With r2SCAN+rVV10, we obtain for CuPdSrBa in R3m an exfoliation energy normalised by in-plane area of 40.7 meV Å⁻², an E_exfoliation of 172 meV atom⁻¹, a density of states D(EF) of the free-standing layer of 1.02 per eV per atom, a vacuum level difference between the two sides of the monolayer of 0.08 eV and a layer thickness between outermost atomic planes of 3.91 Å.
With r2SCAN+rVV10, we obtain for Bi2Ca2Se5 in P-3m1 an exfoliation energy normalised by in-plane area of 18.0 meV Å⁻², an E_exfoliation of 30 meV atom⁻¹ and an ionization potential (IP) of the isolated layer of 6.33 eV.